Calculated properties

Q: What does PBE0-D3(BJ)//ωB97X-D3(BJ) give for the gas-phase reaction Hf(N(CH3)2)4 + cyclo[CH2SiH2CH2SiH2] → Hf(CH2SiH2CH2SiH2N(CH3)2)(N(CH3)2)3 (second reactant: a molecular model of a carbosilane ring of two Si; surface modeled: a low-k organosilicate) (remark: not checked against measurements; another of the model's groups binds in the highest saddle, which may lie too low)?
A: The enthalpy of the singlet transition state relative to the separated reactants at 298 K is 22.8 kJ mol⁻¹.

Q: What does PBE0-D3(BJ) give for the gas-phase reaction SiH3(NiPr2) → SiH2 + HNiPr2 (remark: not checked against measurements; the saddle lies below the separated products)?
A: The ΔH‡ (298 K), one step is 257.9 kJ mol⁻¹ and the single-step entropy of activation, ΔS‡, at 298 K and 1 bar is -7 J/(mol K).

Q: What does r2SCAN-D4//ωB97X-D3(BJ) give for the gas-phase reaction Si(OCH3)3(CH2CH2CH3) + SiF(OH)(OSiH3)2 → Si(OCH3)2(CH2CH2CH3)(OSiF(OSiH3)2) + CH3OH (second reactant: a molecular model of a silanol beside a fluoride; surface modeled: silica) (remark: not checked against measurements)?
A: The enthalpy of the singlet transition state relative to the separated reactants at 298 K is 45.3 kJ mol⁻¹.

Task: estimate the r2SCAN-D4//PBE0-D3(BJ) result for the gas-phase reaction In(NiPr2)3 → InH(NiPr2)2 + iPrN=CMe2 (remark: not checked against measurements).
Answer: ΔH‡ (298 K), one step 114.0 kJ mol⁻¹

Task: estimate the PW6B95-D3(BJ)//ωB97X-D3(BJ) result for the gas-phase protolysis Ni(CH2CHCH2)Cp + HI → NiCpI + CH3CHCH2 (remark: the same calculation in ωB97M-V missed its lab check on activation energies).
Answer: ΔH‡(298 K) relative to separated reactants on the triplet surface 57.5 kJ mol⁻¹

Q: What does ωB97M(2)//PBE0-D3(BJ) give for the gas-phase reaction Zr(NMe2)4 + H2O → Zr(NMe2)3(OH) + HNMe2 (remark: not checked against measurements; the reactants first form a complex; the barrier from the reactants' complex may be much higher)?
A: The enthalpy of activation at 298 K (one step, relative to separated reactants) is -28.1 kJ mol⁻¹.

Q: What does r2SCAN-D4//PBE0-D3(BJ) give for the gas-phase reaction AlH2(EtCp) → AlH + EtCpH (EtCpH: 1-ethylcyclopentadiene) (remark: the same calculation in ωB97M-V missed its lab check on main-group barriers; the saddle lies below the separated products; a bond opens before this saddle, over an unknown barrier)?
A: The enthalpy of activation at 298 K for a single step is 194.3 kJ mol⁻¹.

Q: What does optB88-vdW//PBE0-D3(BJ) give for the gas-phase reaction Al(CH3CH(CH2)CH3)2Cl → Al(CH3CH(CH2)CH3)(CH3)Cl + CH3CHCH2 (remark: the same calculation in ωB97M-V missed its lab check on main-group barriers)?
A: The enthalpy of activation at 298 K for a single step is 128.3 kJ mol⁻¹.